First-principles data

Q: What does r2SCAN give for BP (F-43m) with Ge on 6.25% of the B sites (2.7×10²¹ cm⁻³) (periodic array of neutral dopants, at the undoped r2SCAN lattice, no spin-orbit coupling) (remark: the same calculation in HSE06 missed its lab check; the Fermi level is uncertain)?
A: The height of the Fermi level above the valence band top is 1.712 eV.

Q: What does r2SCAN ΔSCF on r2SCAN+rVV10 geometries give for a C atom (in C5H16NSi, which has no bond to the surface; bonded to 3 H and N; one of 2 alike) of reacted SiMe3(NMe2) (turned into C5H16NSi (with H from the slab, with no bond to the surface)) on low quartz SiO2(10-10) with 7.6 vicinal hydroxyls per nm² (coverage 0.76 per nm²) (remark: its lab check passed, but had no case like this; other products may be lower)?
A: The E_B(C 1s) (adsorbate-free surface E_vac = 0, calibrated to one experimental line) is 292.16 eV.